compound & space group & system & theory & remark & result & measured \\
\hline
orthorhombic ScGeTe₄ & Cmc2₁ & - & v2-sregTM & - & density of states within about 0.4 eV of the Fermi level 0.416 states/eV per atom & - \\
orthorhombic CuAu₃Ag₂In₄Sn₂ & Fmm2 & - & HSE & doubtful & density of states within about 0.4 eV of the Fermi level 0.351 states/eV per atom & - \\
cubic SrScO₃ & Pm3̄m & - & SCAN & - & density of states within about 0.2 eV of the Fermi level 0.949 states/eV per atom & - \\
CaYFe2O5 & P4/mmm & - & r²SCAN & - & calculated band gap 0.00 eV & - \\
tetragonal CaZnSe₂ & I4̄2d & - & GGA-PBEsol & - & density 4.437 g/cm³; mean distance to the nearest neighbour 2.544 Å; lattice constant a 6.844 Å; lattice constant c 8.417 Å; mean distance from the Ca site to its 4 nearest neighbours 2.864 Å & - \\
BaCaMg2Bi4 & Imma & - & r²SCAN & - & lattice constant a 6.544 Å; lattice constant b 6.596 Å; lattice constant c 24.18 Å; density 6.757 g/cm³; mean distance to the nearest neighbour 3.149 Å & - \\
rhombohedral Bi & - & uniaxial strain ∥ [112̄0]: +0.75% & PBEsol+D3(BJ) & - & calculated band gap 0.00 eV & unstrained Bi (R-3m): smallest direct gap 0.01 eV (semimetal, gap at L point, approximate) \\
μ-Nb₇Co₆ & - & at 12 GPa & r²SCAN & - & density of states within about 0.4 eV of the Fermi level 0.943 states/eV per atom & - \\